First-principles data

LiCuO2 (C2/m); r2SCAN+U+rVV10; calculated energy band gap: 0.86 eV